Simulation summary

| crystal | symmetry | case | functional | remark | result |
|---|---|---|---|---|---|
| Ta4VMn5 | P4/mmm | (110) surface, ending in Ta4VMn5 over Ta4VMn5 | DFT (r2SCAN) | - | work function 4.71 eV |
| Sr14Sn3As12 | R3 | (11-20) slab, As termination above Sr, from the bulk band edges | r2SCAN+rVV10 | - | electron affinity 2.66 eV |
| MgBe2S3 | Cc | aluminum-on-beryllium substitution, site 4a at 0.5 0.24 0.99, in the growth that favours it most | r2SCAN with HSE06 band edges | - | formation energy with Fermi level in mid gap -0.43 eV |
| B3 AlAs | - | oxygen-on-arsenic substitution adjacent to a silicon-on-aluminum substitution | hybrid DFT (HSE06) | shallow levels aren't counted | highest stable charge 2 e; lowest stable charge 0 e |
| RbAg3Te2 | C2/m | (111) surface, ending in Ag over Te | r2SCAN+rVV10 | - | surface energy 0.37 J/m2 |
| AgSiTeO6 | C2/c | (010) slab, Si termination above 2 O and 2 O, from the bulk band edges | DFT (r2SCAN) | - | ionization energy 6.28 eV |
| CuC4ONH7Cl | C2/m | (010) surface, ending in 2 H over Cl, from the bulk band edges | r2SCAN+rVV10 | - | ionization energy 5.57 eV |
| InAl3Sb4 | P-43m | Al vacancy | r2SCAN+rVV10 with HSE06 band edges | further charges may be stable | transition level above valence band (-1/-2) 0.69 eV; transition level below conduction band (-1/-2) 0.81 eV; transition level above valence band (-2/-3) 0.87 eV; transition level below conduction band (-2/-3) 0.64 eV |
| CaSe2O5 | Pbca | sodium-on-calcium substitution, in the growth that favours it most | r2SCAN with HSE06 band edges | - | formation energy with Fermi level in mid gap -0.19 eV |
| Cs2TeI6 | Fm-3m | Te vacancy | r2SCAN+rVV10 with HSE06 band edges | - | zero phonon line (electron capture at charge +1) 1.32 eV; relaxation energy (electron capture at charge +1) 0.74 eV; mean phonon energy (electron capture at charge +1) 12 meV; lower bound on the Huang Rhys factor (electron capture at charge +1) 64.5; classical barrier to nonradiative capture (electron capture at charge +1) 0.11 eV; emission peak if radiative (electron capture at charge +1) 0.58 eV |
| NaBe4SbO7 | P63mc | (11-20) slab, a half layer of Be2O4 termination above NaBe2SbO3 | DFT (r2SCAN) | - | surface energy 1.88 J/m2 |
| CuZn(OH)3Cl | P21/m | (001) surface, ending in Cl over 3 H | r2SCAN+rVV10 | - | moment within spheres of topmost atoms (Cu) 0.70 μB |
| Y2(CO3)3 | I213 | La on Y's site, in the growth that favours it most | r2SCAN with HSE06 band edges | - | formation energy with Fermi level in mid gap 0.13 eV |
| Zn2GeSiN4 | P21 | Al on Ge's site | hybrid DFT (HSE06) | further charges may be stable | transition level above valence band (0/-1) 0.45 eV; transition level below conduction band (0/-1) 3.71 eV |
| Bi2Sn2Te5 | P-3m1 | - | r2SCAN+rVV10 | - | exfoliation energy 18.9 meV/Å²; exfoliation energy 36 meV/atom; layer ionisation energy 4.96 eV |
| half-Heusler YPtSb | - | (110) slab, YPtSb termination above YPtSb | DFT (r2SCAN) | - | surface energy 1.24 J/m2 |
| Zn2VO(PO4)2 | I4cm | - | r2SCAN+U | - | nearest neighbours (P–O) 1.49 Å; nearest neighbours (V–O) 1.58 Å; nearest neighbours (Zn–O) 1.88 Å |
| Ba3P2 | I-42d | (110) slab, a half layer of P termination above Ba, from the bulk band edges | r2SCAN+rVV10 | - | ionization energy 3.07 eV |
| Al | Fm-3m | isolated Ru impurity | DFT (r2SCAN) | it replaces Al | heat of solution from its element -1.73 eV; heat of solution at saturation 0.69 eV; change of volume -7.5 Å³ per solute atom; strongest binding with a neighbouring vacancy -0.09 eV |
| cubic In2O3 | - | carbon-on-oxygen substitution adjacent to interstitial hydrogen | hybrid DFT (HSE06) | the host may rearrange around C_O–H_i(+5); C_O–H_i(+5) may not be converged | metastable transition level above valence band (+6/+5) 1.14 eV; metastable transition level below conduction band (+6/+5) 1.46 eV; metastable transition level above valence band (+5/+4) 2.00 eV; metastable transition level below conduction band (+5/+4) 0.61 eV |
| geversite (PtSb2) | - | (111) slab, 3 Sb termination above Sb | DFT (r2SCAN) | - | outer atoms move out from slab middle (Sb) -0.32 Å |
| ZnSe2O5 | C2/c | (010) slab, 2 O termination above ZnO, from the bulk band edges | DFT (r2SCAN) | - | ionization energy 7.31 eV |
| brannerite-type ZnV2O6 | - | (201) slab, O termination above O, from the bulk band edges | DFT (r2SCAN) | - | ionization energy 8.68 eV |
| LaYO3 | Ibca | (101) slab, YO2 termination above La2O2, from the bulk band edges | hybrid DFT (HSE06) | - | ionization energy 5.30 eV |
| LaCrAsO | P4/nmm | (110) slab, O (out of CrO) termination above LaAs | DFT (r2SCAN) | - | work function 6.26 eV |
| ScTi2N3 | Immm | isolated Te impurity | DFT (r2SCAN) | it replaces Ti | heat of solution at saturation 6.51 eV; change of volume 10.0 Å³ per solute atom |
| double perovskite Ba2InTaO6 | - | vacant oxygen site | hybrid DFT (HSE06) | further charges may be stable | transition level above valence band (-1/-2) 5.31 eV; transition level below conduction band (-1/-2) 0.57 eV |
| Si-I | - | indium at a substitutional site adjacent to nitrogen at a substitutional site | hybrid DFT (HSE06) | - | net spin moment (charge 0) 0 μB |
| RbNdP4O12 | C2/c | neutral O vacancy, site 8f at 0.1 0.38 0.44, O-rich | DFT (r2SCAN) | - | formation energy 4.00 eV |
| Ba2ZnB6O12 | P-1 | (-113) slab, O termination above O and O | DFT (r2SCAN) | - | calculated gap at face 3.91 eV |
| K2ZnCl4 | Pna21 | (010) slab, K termination above 2 Cl | r2SCAN+rVV10 | - | surface energy 0.17 J/m2 |
| TeSeO4 | Cc | Nb on Te's site | hybrid DFT (HSE06) | further charges may be stable | transition level above valence band (+1/-3) 2.74 eV; transition level below conduction band (+1/-3) 1.45 eV |